First-principles data

Q: What does r2SCAN meta-GGA give for RhIrAl2 (Fm-3m)?
A: The resistivity ρ at 300 K is 5.1 micro-ohm cm.

Q: What does r2SCAN meta-GGA give for orthorhombic CaSiH (Cmcm)?
A: The resistivity ρ at 300 K is 31.0 micro-ohm cm.

Q: What does GGA-PBEsol give for tetragonal Cu2Sb (I4/mmm)?
A: The resistivity ρ at 300 K is 11.4 micro-ohm cm.

Task: estimate the GGA-PBEsol result for tetragonal ScCoAl5 (P4/mmm).
Answer: resistivity ρ at 300 K 10.9 micro-ohm cm

Q: What does r2SCAN meta-GGA give for tetragonal LiPtCu2 (P4/mmm)?
A: The resistivity ρ at 300 K is 4.3 micro-ohm cm.

Task: estimate the r2SCAN meta-GGA result for MgAu5 (P-62m).
Answer: resistivity ρ at 300 K 6.5 micro-ohm cm

Q: What does GGA-PBEsol give for NiSi2 (Fm-3m)?
A: The resistivity ρ at 300 K is 11.0 micro-ohm cm.
When NiSi2 (Fm-3m) is measured, the resistivity is 50 μΩ cm.

Task: estimate the r2SCAN meta-GGA result for cubic Y3AlN (Pm-3m).
Answer: resistivity ρ at 300 K 25.5 micro-ohm cm

Q: What does GGA-PBEsol give for cubic ordered NiGa0.5Al0.5 (Fm-3m)?
A: The resistivity ρ at 300 K is 7.6 micro-ohm cm.

Q: What does GGA-PBEsol give for hexagonal Ta2CP (P63/mmc)?
A: The resistivity ρ at 300 K is 14.3 micro-ohm cm.

Task: estimate the r2SCAN meta-GGA result for tetragonal LaIrAs (I41md).
Answer: resistivity ρ at 300 K 113.3 micro-ohm cm

Q: What does GGA-PBEsol give for Ni2AlSi3 (P-4m2)?
A: The resistivity ρ at 300 K is 5.9 micro-ohm cm.

Task: estimate the GGA-PBEsol result for RbSrAu2Sb2 (P-3m1).
Answer: resistivity ρ at 300 K 21.3 micro-ohm cm

Task: estimate the GGA-PBEsol result for NaLi2Pd3 (R3m).
Answer: resistivity ρ at 300 K 6.8 micro-ohm cm

Task: estimate the r2SCAN meta-GGA result for tetragonal NaAlSn (P4/nmm).
Answer: resistivity ρ at 300 K 81.4 micro-ohm cm

Task: estimate the GGA-PBEsol result for hexagonal Zr2AsN (P63/mmc).
Answer: resistivity ρ at 300 K 17.6 micro-ohm cm